Calculated properties

compound, functional, remark, ΔE of reaction with adsorbates at infinite separation [eV]
CHCHC(C)O* + O* → CCHC(C)O* + OH* on Ru(101̄5), RPBE//rev-vdW-DF2, not checked against measurements, -0.05